According to PBE, tetragonal SnSi2Ge3 (space group I-4m2, no. 119) has an elastic stiffness constant C44 of 53.19 GPa, a Poisson's ratio (Hill) of 0.214, a Vickers hardness (empirical model) of 6.752 GPa, a longitudinal sound speed in the polycrystalline material of 5.257 km s⁻¹, a polycrystalline shear wave velocity of 3.170 km s⁻¹ and an elastic Debye temperature θ_D of 359.6 K.